* R-3m Bi2Se3(0001) on P21/m V2O5(001): r2SCAN+rVV10 with HSE06 band edges band offset VBM(Bi2Se3) − VBM(V2O5) 2.44 eV, band offset CBM(Bi2Se3) − CBM(V2O5) -0.176 eV
* Rh(100) [Fm-3m] on Cu3TaTe4(100) [P-43m]: r2SCAN+rVV10 (remark: this method failed a lab check: work of separation) ideal work of separation (W_sep) 1.80 J m-2
* C2/m Al2O3(100) on Imma Zn2SnO4(011) [spinel (111)]: r2SCAN+rVV10 with HSE06 band edges band offset CBM(Al2O3) − CBM(Zn2SnO4) 3.88 eV
* Fd-3m YPt2(100) on P63/mcm Hf5Al3N(10-10): r2SCAN+rVV10 ideal work of separation (W_sep) 3.59 J m-2, minimum atom–atom distance between film and substrate 2.44 Å, contact potential difference -0.304 eV